DFT results

Q: What does HSEsol give for neutral Vac(Sn) in tetragonal SnCuPd2 (P4/mmm) (32 atoms/cell) (remark: doubtful: the average over energy may be far from the value at the Fermi level itself, and can even change the other way)?
A: The density of states within about 0.4 eV of the Fermi level is 0.258 states/eV per atom.

Task: estimate the r2SCAN+rVV10 result for neutral Vac(Si) (site 1 of 3) in monoclinic Ni4Co2Hf3Si6 (C2/m) (45 atoms/cell).
Answer: density of states within about 0.4 eV of the Fermi level 0.443 states/eV per atom, spin polarisation near the Fermi level -3.56 %, net spin moment of the cell 8.81 μB and largest spin moment on one atom 1.071 μB

Task: estimate the r²SCAN result for neutral Vac(Ti) in hexagonal FeTiSi (P-62m) (27 atoms/cell).
Answer: density of states within about 0.4 eV of the Fermi level 0.686 states/eV per atom, spin polarisation near the Fermi level -16.98 %, net spin moment of the cell 11.71 μB and largest spin moment on one atom 2.088 μB

Q: What does GAM give for monoclinic InAuSSe (Cm) (remark: doubtful: this method may have relaxed the cell to another structure than the given one)?
A: The density of states within about 0.4 eV of the Fermi level is 0.240 states/eV per atom.

Task: estimate the r2SCAN+SOC result for P(B) in hexagonal TaTi2B6 (P6/mmm) (1 of 18 replaced).
Answer: density of states within about 0.4 eV of the Fermi level 0.268 states/eV per atom

Q: What does r2SCAN+SOC give for Hf2TaNb3C6 (P-3m1)?
A: The density of states within about 0.4 eV of the Fermi level is 0.309 states/eV per atom.

Task: estimate the r2SCAN+SOC result for W(Hf) in tetragonal Al4ZnNi2Hf (I4/mmm) (1 of 4 replaced).
Answer: density of states within about 0.4 eV of the Fermi level 0.311 states/eV per atom

Q: What does r2SCAN+rVV10 give for a neutral Ru vacancy in VRu4Ge3 (I4/mmm) (32-atom cell)?
A: The density of states within about 0.4 eV of the Fermi level is 0.365 states/eV per atom, the spin polarisation near the Fermi level is 24.68 %, the net spin moment of the cell is 1.373 μB and the largest spin moment on one atom is 0.757 μB.

Q: What does PBEsol give for orthorhombic IrMo3Ta4 (Pmmm) (remark: doubtful: the average over energy may be far from the value at the Fermi level itself, and can even change the other way)?
A: The density of states within about 0.4 eV of the Fermi level is 0.545 states/eV per atom.

Q: What does r2SCAN+D3(BJ)-ATM give for monoclinic Ba6NO3F2 (C2/m)?
A: The density of states within about 0.4 eV of the Fermi level is 0.192 states/eV per atom.

Task: estimate the r2SCAN-L result for tetragonal Ga4Zn3AgY2 (P-4m2).
Answer: density of states within about 0.4 eV of the Fermi level 0.345 states/eV per atom

Q: What does optB88-vdW give for Hf(Y) (next to 2 C and 1 N) in rhombohedral Y8C3N (R-3m) (doped with 3.12% hafnium)?
A: The density of states within about 0.4 eV of the Fermi level is 0.812 states/eV per atom.

Task: estimate the HISS result for Te(Se) in tetragonal Ti5Se4 (I4/m) (1 of 12 replaced).
Answer: density of states within about 0.4 eV of the Fermi level 0.481 states/eV per atom

Task: estimate the HSE06 result for neutral Vac(Nb) (site 3 of 3) in monoclinic Nb3Hf5CN7 (Pm) (32 atoms/cell).
Answer: density of states within about 0.4 eV of the Fermi level 0.229 states/eV per atom

Task: estimate the HSE12 result for tetragonal Au2WTa5 (P-4m2).
Answer: density of states within about 0.4 eV of the Fermi level 0.775 states/eV per atom

Q: What does r²SCAN give for cubic Zn8PtPd25La12 (Pm-3m)?
A: The density of states within about 0.4 eV of the Fermi level is 0.382 states/eV per atom.

Task: estimate the HSE06 result for triclinic Al2Cu8AgPt (P1).
Answer: density of states within about 0.4 eV of the Fermi level 0.226 states/eV per atom

Q: What does MS0 give for trigonal Sn3In3Au3Pd (P3m1) (remark: doubtful)?
A: The density of states within about 0.4 eV of the Fermi level is 0.309 states/eV per atom.

Q: What does r²SCAN give for Cd(Sn) in hexagonal SnAl5Ba5 (P-6m2) (1 of 4 replaced)?
A: The density of states within about 0.4 eV of the Fermi level is 0.458 states/eV per atom.

Q: What does r2SCAN+rVV10 give for neutral Vac(Zr) in rhombohedral Ga3ZnZr2 (R-3m) (24 atoms/cell)?
A: The density of states within about 0.4 eV of the Fermi level is 0.403 states/eV per atom.

Q: What does HSE06 give for Sc(Y) in tetragonal Pd9Y2Te (P4/mmm) (1 of 4 replaced)?
A: The density of states within about 0.4 eV of the Fermi level is 0.296 states/eV per atom.

Task: estimate the r²SCAN result for orthorhombic ordered Zr0.25Ti0.75N (Pmmm).
Answer: density of states within about 0.4 eV of the Fermi level 0.403 states/eV per atom

Q: What does r2SCAN+rVV10 give for neutral C(i) in orthorhombic CoMo5Ta6 (Immm) (24 atoms/cell)?
A: The density of states within about 0.4 eV of the Fermi level is 0.560 states/eV per atom.

Q: What does OFR2 give for monoclinic Pd2AsTe (P21/c)?
A: The density of states within about 0.4 eV of the Fermi level is 0.484 states/eV per atom.